[r2SCAN] anhydrous carnotite (VUKO₆): n(V 3d) per atom summed over filled states = 2.9, barycentre of the filled part of the V 3d band referenced to the valence band edge Ev = -3.30 eV, n(O 2p) per atom summed over filled states = 4.6, barycentre of the filled part of the O 2p band referenced to the valence band edge Ev = -2.23 eV
[r2SCAN] Au₄MgSc₂La (R-3m): n(La 5d) per atom summed over filled states = 2.3, lanthanum 5d band centre (filled states only, Fermi level at zero) = -2.20 eV, n(La 4f) per atom summed over filled states = 0.2, lanthanum 4f band centre (filled states only, Fermi level at zero) = -2.20 eV, n(Sc 3d) per atom summed over filled states = 1.9, scandium 3d band centre (filled states only, Fermi level at zero) = -2.33 eV
[r2SCAN] Sm2Pd2Cd (P4/mbm): n(Sm 5d) per atom summed over filled states = 2.2, samarium 5d band centre (filled states only, Fermi level at zero) = -2.26 eV, n(Pd 4d) per atom summed over filled states = 9.3, palladium 4d band centre (filled states only, Fermi level at zero) = -3.36 eV, n(Cd 4d) per atom summed over filled states = 9.9, cadmium 4d band centre (filled states only, Fermi level at zero) = -8.85 eV
[r2SCAN+U] MoInBa₂O₆ (R-3m): n(Ba 5p) per atom summed over filled states = 5.9, barycentre of the filled part of the Ba 5p band referenced to the valence band edge Ev = -12.61 eV, n(In 5s) per atom summed over filled states = 0.5, barycentre of the filled part of the In 5s band referenced to the valence band edge Ev = -6.97 eV, n(In 5p) per atom summed over filled states = 0.7, barycentre of the filled part of the In 5p band referenced to the valence band edge Ev = -4.93 eV
[r2SCAN] NdCoAl4 (Pmma): n(Nd 5d) per atom summed over filled states = 2.4, neodymium 5d band centre (filled states only, Fermi level at zero) = -2.67 eV, n(Co 3d) per atom summed over filled states = 8.1, cobalt 3d band centre (filled states only, Fermi level at zero) = -2.19 eV, n(Al 3p) per atom summed over filled states = 2.1, aluminum 3p band centre (filled states only, Fermi level at zero) = -3.71 eV
[r2SCAN+U+rVV10] PtNiCl₆ (P-31c): n(Ni 3d) per atom summed over filled states = 8.3, barycentre of the filled part of the Ni 3d band referenced to the valence band edge Ev = -3.02 eV, n(Pt 5d) per atom summed over filled states = 8.0, barycentre of the filled part of the Pt 5d band referenced to the valence band edge Ev = -3.53 eV, n(Cl 3p) per atom summed over filled states = 5.4, barycentre of the filled part of the Cl 3p band referenced to the valence band edge Ev = -2.22 eV
[r2SCAN+rVV10] CdBiTlBr₆ (P-31c): n(Tl 6s) per atom summed over filled states = 2.0, barycentre of the filled part of the Tl 6s band referenced to the valence band edge Ev = -3.34 eV, n(Tl 6p) per atom summed over filled states = 0.8, n(Bi 6s) per atom summed over filled states = 2.0, barycentre of the filled part of the Bi 6s band referenced to the valence band edge Ev = -9.63 eV, n(Bi 6p) per atom summed over filled states = 2.0
[r2SCAN+rVV10] KI₄Br (P-1): n(K 3p) per atom summed over filled states = 6.0, barycentre of the filled part of the K 3p band referenced to the valence band edge Ev = -13.04 eV, n(I 5p) per atom summed over filled states = 5.1, barycentre of the filled part of the I 5p band referenced to the valence band edge Ev = -1.64 eV, n(Br 4p) per atom summed over filled states = 5.4, barycentre of the filled part of the Br 4p band referenced to the valence band edge Ev = -1.87 eV